According to RPBE//r²SCAN+rVV10, the reaction H(surface) + HBr(g) → Br(surface) + H2(g) on H-terminated 4H-SiC(0001̄) (one H per top C) with 3.1 H per nm² replaced by Br (0.98 nm² surface cell) (remark: r2SCAN+rVV10 missed its lab check on metals; on the hexagonally stacked one of this polytype's two terraces) has a mean reaction energy (from zero up to this coverage) of 0.85 eV and a mean reaction energy (from 1.0 per nm² up to this coverage) of 0.87 eV.

According to r²SCAN on r²SCAN+rVV10 geometries, a Zr atom (in C11H24N3Zr; bonded to 3 N and 5 C, and to O of the surface) of reacted ZrCp(NMe2)3 (turned into C11H24N3Zr (with H from the slab, on O)) on (0001) surface of β-Si₃N₄ with OH and NH coverages of 6.0 and 6.0 nm⁻² (surface concentration Γ = 0.67 nm⁻²) (remark: the surface is metastable, as it has a lower form; other products may be lower) has a Bader charge of Zr (ground state) of 2.33 e, a Bader charge of Zr (with the core hole, counting its charge) of 2.21 e and an adsorbate's gain of Bader electrons with the core hole (which overstates the charge transfer) of 0.14.

At the rev-vdW-DF2 level, Nb substituting for Mo next to F substituting for S in free-standing single-layer 2H-MoS₂ (remark: a lower bound, as the guest's own compounds aren't counted; not checked against measurements) shows a formation energy when neutral (Mo-rich, with Nb from bcc Nb and F from F2 gas) of -3.64 eV and a formation energy when neutral (S-rich, with Nb from bcc Nb and F from F2 gas) of -4.97 eV.

According to RPBE//rev-vdW-DF2, CH₂CHCH₂/Si-covered δ-Ni₂Si(100) (b < a < c, Ni-terminated, 13.4 Si/nm²) (surface cell area 1.05 nm²) (remark: the same calculation in rev-vdW-DF2 missed its lab check on clean surfaces) has a formation energy (against CH4(g) and H2(g)) of 2.71 eV and a change in adsorption energy from the clean surface (positive if weaker) of -0.22 eV.

According to r²SCAN+rVV10//rev-vdW-DF2, the reaction Al(CH3CH(CH2)CH3)2(iPr-amd)* → Al(CH3CH(CH2)CH3)(iPr-amd)* + CH3CH(CH2)CH3* on Al/Cu-terminated θ-CuAl2(101) (iPr-amd: N,N'-diisopropylacetamidinate) (remark: the same calculation in rev-vdW-DF2 missed its lab check) has an activation barrier from the adsorbed reactant of 0.35 eV and an energy of the transition state relative to the gas-phase reactant of -0.92 eV.

According to PBEsol on HSE06 geometries, a Ba dopant on a Hf site (BaHf) in baddeleyite-type hafnia (charge -1, spin 1/2, about C1 symmetry, nucleus: O with 2 Hf at 2.00 to 2.06 Å, 1 O at 2.04 Å and 1 Ba at 2.45 Å, 2.04 Å from the atom with the most spin) (remark: this charge is never the stable one) has an isotropic ¹⁷O hyperfine coupling a of -45.5 MHz, an axial ¹⁷O hyperfine coupling b (A∥ = a + 2b) of -65.1 MHz, a quadrupole coupling eQVzz/h of ¹⁷O of -5.62 MHz and a net spin on the atom (in its Voronoi cell) of 0.400 electrons.

According to B2GP-PLYP-D3(BJ)//ωB97X-D3(BJ), the gas-phase dissociative ionization e⁻ + InH2(NMe2) → InH2 + NMe2⁺ (rearranged) + 2 e⁻ (remark: not checked against measurements) has a thermochemical threshold energy at 0 K of 8.51 eV.

According to optB88-vdW//rev-vdW-DF2, RuH(PF₃)₃ on the mixed aluminum/ruthenium-terminated RuAl (110) surface (remark: the same calculation in rev-vdW-DF2 missed its lab check; some starts fell apart, so it may be short-lived) has a formation energy (against Ru(s), HF(g), PH3(g) and H2(g)) of -8.32 eV.